Calculations on substitutional chromium on the aluminum site (Cr_Al) in corundum (Al2O3) (charge -1, spin 2, about C1 symmetry, nucleus: Al with 6 O at 1.86 to 1.99 Å, 3.46 Å from the atom with the most spin) with HSE06 hybrid DFT yield a quadrupole coupling eQVzz/h of ²⁷Al of -4.17 MHz, a field-gradient asymmetry η of 0.44, a net spin on the atom (in its Voronoi cell) of 0.003 electrons, a net s spin on the atom (in its PAW sphere) of 0.001 electrons, a net p spin on the atom (in its PAW sphere) of 0.001 electrons and a net d spin on the atom (in its PAW sphere) of 0.001 electrons.

With PBEsol on HSE06 geometries, we obtain for a nitrogen vacancy next to substitutional yttrium on the aluminum site (V_N–Y_Al) in AlN (charge -1, spin 1, about Cs symmetry, nucleus: Al with 4 N at 1.86 to 1.90 Å, 5.32 Å from the atom with the most spin, mean of 2 alike) (remark: the ground state is unsure) a quadrupole coupling eQVzz/h of ²⁷Al of 2.20 MHz and a net spin on the atom (in its Voronoi cell) of 0.012 electrons.